LDA predicts that CoOF (cobalt(III) oxyfluoride) [P41212] (up-up-down-down spin configuration) has a highest spin magnetic moment among all atomic sites of 0.931 Bohr magnetons and a density of states N(E) averaged over approximately E_F ± 0.4 eV of 0.803 states/eV per atom.